crystal; system; method; remark; defect passivation energy versus isolated N₂ and O₂ molecules, negative if exothermic, EF at mid-gap of amorphous InGaZnO₄ [eV]
O vacancy with 2 of its neighboring O swapped for 2 N, near the a-Al₂O₃/a-InGaZnO₄ interface; at a depth of 0.4 Å in amorphous Al₂O₃ from interface 2; HISS; "one site in one model; includes a wider rearrangement of the stack; a lower state of another sort isn't counted; an unsure charge correction; a lower structure may be missing; involves a charge at which two N have bonded as N2 or its anion; not checked against measurements"; 4.13